r2SCAN+U run on chalcopyrite BeGeN₂, (110) facet finished: surface energy = 2.32 J/m2
r2SCAN run on CdSnP₂ chalcopyrite finished: electronic permittivity by r2SCAN = 10.58; vs lab value: electronic permittivity = 10 (chalcopyrite)
Boltzmann equation in r2SCAN run on La2 O9 W2 (P1̄) finished: share of the lattice thermal conductivity that is tunnelling between modes at 300 K by the Boltzmann equation in r2SCAN = 25.81 %, ratio of the best direction's lattice thermal conductivity to the worst's at 300 K by the Boltzmann equation in r2SCAN = 1.66, lattice thermal conductivity in its worst direction at 300 K by the Boltzmann equation in r2SCAN = 1.34 W/(m K), mean width of the phonons, as a share of their frequency, in r2SCAN at 300 K = 3.0 %, mean lattice thermal conductivity at 300 K by the Boltzmann equation in r2SCAN = 1.80 W/(m K)
r2SCAN run on Hf5 Ni1 Sb3 (P6₃/mcm), (101̄0) facet, nonmagnetic calculation finished: work function = 4.16 eV
HSE06 run on CaMn2Bi2 (P-3m1) finished: computed least direct gap = 1.15 eV
r2SCAN run on Cd15 Na2 Sr2 (R3̄m), (0001) facet (remark: perhaps lowered by a distortion) finished: surface energy = 0.60 J/m2
G0W0 from r2SCAN run on Nb2 Se3 (P2₁/m) finished: narrowing of the bands at the Fermi level by G0W0 from r2SCAN = -1 %, occupied bandwidth by G0W0 from r2SCAN = 6.64 eV, quasiparticle weight Z at the Fermi level by G0W0 from r2SCAN = 0.667
r2SCAN+rVV10 run on Mg5 Sb4 Sr1 (P3̄m1) finished: shear modulus = 22 GPa, Young's modulus = 58 GPa
r2SCAN run on Ag5 Ga1 (C2/m) finished: formation energy = 0.00 eV/atom
r2SCAN, with independent particles run on La1 Tl1 Zn1 (P6₃/mmc) finished: film's extinction coefficient k at 365 nm = 2.24, film's refractive index n at 365 nm = 2.66
r2SCAN+rVV10 run on ScAsS (Pnma) finished: bulk modulus = 99 GPa
an optimally tuned hybrid with spin-orbit coupling run on Ag2 Al2 Se1 Te3 (C2) finished: computed band gap = 2.41 eV
r2SCAN+rVV10 run on Te3 Y4 Zn1 (Cmmm) finished: bulk modulus = 62 GPa
r2SCAN+rVV10 run on Co2 La3 Sn6 Tl1 (Cmmm) (remark: the magnetic order is undecided) finished: largest atomic moment = 0.75 μB, magnetisation = 0.06 T, size of the spin polarisation at Fermi level = 20 %, lead of parallel spins over the best other order = 4 meV per magnetic atom
r2SCAN, at 0 K, by one route run on MgZn4Se5 (I-4) finished: spontaneous polarisation = 0 μC/cm²
r2SCAN's bands fitted to HSE06's (with spin-orbit coupling) run on Ga2 In1 N3 (Cmc2₁) finished: band gap of the bands used, in HSE06 with spin-orbit coupling = 2.16 eV